Calculated properties

rhombohedral ordered ZnTe₀.₅Se₀.₅ [R3m, no. 160], Ag interstitial defect; r2SCAN+rVV10 (remark: may include the filling of a band); Ag binding energy (one added atom) -2.31 eV